isolated slab with 6 metal-atom layers built from bulk ferroelectric Pca21 Hf0.5Zr0.5O2 in the (001) orientation, polar along c, alternating Hf/Zr cation planes, 26 Å² surface cell with 2 O per face exchanged for 2 F each, faces named after the polarization direction as cut | r2SCAN+rVV10 (remark: not checked against measurements) | E_rel of the parent crystal (reference: bulk monoclinic P21/c) 39.3 meV per cation